DFT results

GaN, B–Li complex (BGa–LiGa), charge -1, C1 symmetry, local vibrational mode: the 4th highest of 9, in a phonon gap by r2SCAN (remark: its lab check passed, but had no case like this) => ¹¹B→¹⁰B isotope shift of the harmonic frequency for the defect's B atom 2.7 cm^-1